Calculated properties

Calculations on gaseous Nb(SH)5 (name: pentakis(sulfanyl)niobium) with ωB97X-D3(BJ) yield a Hirshfeld partial charge on niobium of 0.57 e, a least positive Hirshfeld charge on one sulfanyl ligand of -0.16 e and a most positive Hirshfeld charge on one sulfanyl ligand of -0.06 e. With ωB97X-D3(BJ), we obtain for gaseous NbF3Cl2 (name: dichlorotrifluoroniobium) a Hirshfeld partial charge on niobium of 0.96 e, a lowest Hirshfeld (stockholder) charge at any one fluorine centre of -0.25 e, a highest net charge on an individual fluorine atom from Hirshfeld population analysis of -0.21 e and a Hirshfeld charge per Cl atom of -0.13 e. With ωB97X-D3(BJ), we obtain for gaseous Nb(NMe2)⁻ (quartet, anion of: (dimethylamido)niobium) a Hirshfeld partial charge on niobium of -0.58 e, a net Hirshfeld charge on the dimethylamide ligand of -0.41 e, a Hirshfeld spin population on the Nb atom of 2.90 and a Hirshfeld spin density on the NMe2 ligand of 0.10. Calculations on gaseous NbI5 (name: niobium pentaiodide) with ωB97X-D3(BJ) yield a Hirshfeld partial charge on niobium of 0.46 e, a lowest Hirshfeld (stockholder) charge at any one iodine centre of -0.12 e and a highest net charge on an individual iodine atom from Hirshfeld population analysis of -0.07 e. Calculations on gaseous Nb(NEt2)3 (name: tris(diethylamido)niobium) with ωB97X-D3(BJ) yield a Hirshfeld partial charge on niobium of 0.54 e, a least positive Hirshfeld charge on one diethylamido ligand of -0.20 e, a most positive Hirshfeld charge on one diethylamido ligand of -0.14 e, a Hirshfeld spin population on the Nb atom of 1.71, a lowest Hirshfeld spin population on one diethylamido ligand of 0.06 and a highest Hirshfeld spin population on one diethylamido ligand of 0.16. Calculations on gaseous NbFCl3 (name: trichlorofluoroniobium) with ωB97X-D3(BJ) yield a Hirshfeld partial charge on niobium of 0.77 e, a Hirshfeld partial charge on fluorine of -0.23 e, a lowest Hirshfeld (stockholder) charge at any one chlorine centre of -0.18 e, a highest net charge on an individual chlorine atom from Hirshfeld population analysis of -0.17 e, a Hirshfeld spin population on the Nb atom of 0.79 and a Hirshfeld spin population on the F atom of 0.03. With ωB97X-D3(BJ), we obtain for gaseous Nb(NtBu)H (name: (tert-butylimido)hydridoniobium) a Hirshfeld partial charge on niobium of 0.46 e, a Hirshfeld charge q(NtBu) of -0.26 e, a Hirshfeld (stockholder) charge of the terminal H directly attached to the central Nb of -0.20 e, a Hirshfeld spin population on the Nb atom of 2.03, an integrated Hirshfeld spin density on the tert-butylimido ligand of -0.05 and a Hirshfeld ρ_s of the terminal H at the central Nb of 0.02. Calculations on gaseous Nb(NH2)3⁺ (doublet, cation of: triamidoniobium) with ωB97X-D3(BJ) yield a Hirshfeld partial charge on niobium of 0.97 e, a net Hirshfeld charge per NH₂ group of 0.01 e, a Hirshfeld spin population on the Nb atom of 0.99 and a Hirshfeld spin population per amido ligand of 0.00. With ωB97X-D3(BJ), we obtain for gaseous NbI5⁺ (doublet, rearranged, cation of: niobium pentaiodide) a Hirshfeld partial charge on niobium of 0.45 e, a lowest Hirshfeld (stockholder) charge at any one iodine centre of 0.05 e, a highest net charge on an individual iodine atom from Hirshfeld population analysis of 0.16 e, a Hirshfeld spin population on the Nb atom of 0.03, a minimum Hirshfeld spin population on any I atom of 0.00 and a maximum Hirshfeld spin population on a single I atom of 0.52. Calculations on gaseous NbBr4⁺ (singlet, cation of: niobium tetrabromide) with ωB97X-D3(BJ) yield a Hirshfeld partial charge on niobium of 0.69 e and a Hirshfeld charge per Br atom of 0.08 e. With ωB97X-D3(BJ), we obtain for gaseous NbOBr⁺ (doublet, cation of: bromooxoniobium) a Hirshfeld partial charge on niobium of 1.22 e, a Hirshfeld partial charge on oxygen of -0.24 e, a Hirshfeld partial charge on bromine of 0.03 e, a Hirshfeld spin population on the Nb atom of 1.00, a Hirshfeld spin population on the O atom of -0.03 and a Hirshfeld spin population on the Br atom of 0.03. With ωB97X-D3(BJ), we obtain for gaseous NbH2⁻ (quintet, anion of: niobium dihydride) a Hirshfeld partial charge on niobium of -0.40 e, a Hirshfeld charge per H atom of -0.30 e, a Hirshfeld spin population on the Nb atom of 3.91 and a Hirshfeld spin population per H atom of 0.04. With ωB97X-D3(BJ), we obtain for gaseous NbI4 (name: niobium tetraiodide) a Hirshfeld partial charge on niobium of 0.40 e, a Hirshfeld charge per I atom of -0.10 e, a Hirshfeld spin population on the Nb atom of 0.79 and a Hirshfeld spin population per I atom of 0.05. Calculations on gaseous NbH⁻ (quartet, anion of: niobium monohydride) with ωB97X-D3(BJ) (remark: a ground state's spin is unsure) yield a Hirshfeld partial charge on niobium of -0.71 e, a Hirshfeld partial charge on hydrogen of -0.29 e, a Hirshfeld spin population on the Nb atom of 2.97 and a Hirshfeld spin population on the H atom of 0.03. Calculations on gaseous Nb(SH)3 (name: tris(sulfanyl)niobium) with ωB97X-D3(BJ) (remark: the neutral has a lower form) yield a Hirshfeld partial charge on niobium of 0.49 e, a least positive Hirshfeld charge on one sulfanyl ligand of -0.19 e, a most positive Hirshfeld charge on one sulfanyl ligand of -0.15 e, a Hirshfeld spin population on the Nb atom of 1.82, a lowest Hirshfeld spin population on one sulfanyl ligand of 0.05 and a highest Hirshfeld spin population on one sulfanyl ligand of 0.09.